At the LDA level, Pb4Cu4TeSSe4 in P-1 (+1.2% biaxial strain in the (100) plane) shows a calculated band gap of 0.00 eV. At the PBEsol level, ZnRh2Ca2 in Immm shows a formation energy of -0.41 eV per atom. According to rev-vdW-DF2, Hf2S3Te in P3m1 has a bulk modulus of 37 GPa. According to r²SCAN, AuAgNi8 in P2/m has a formation energy of 0.18 eV per atom. At the PET-OMat-S (machine-learned potential) level, WNb2Ge2 in P4/mbm shows a bulk modulus of 186 GPa. According to OFR2, SrRb2F2I2 in I4/mmm (same cell size and shape as Rb2CaF2I2) has a mean electron effective mass of 0.35 electron masses. At the PET-OMat-S (machine-learned potential) level, NbW2Al in P4/mmm (P4/mmm order with 33% unlike pairs) shows an energy relative to the I4/mmm order of -88.89 meV/atom. At the r²SCAN level, Cu3Pd2Ni2Ti in P4mm (same cell size and shape as MnNi2Pd2Cu3) shows a calculated band gap of 0.00 eV.